First-principles data

[r²SCAN+rVV10] CuTe₂Se₂ in C2/c: electrons per atom (filled shells, Se 4p) = 4.5, band centre from the Fermi level (filled shells, Se 4p) = -3.11 eV
[r²SCAN] ZnRu₂Sb in Fm-3m: electrons per atom (filled shells, Sb 5p) = 3.2, band centre from the Fermi level (filled shells, Sb 5p) = -5.00 eV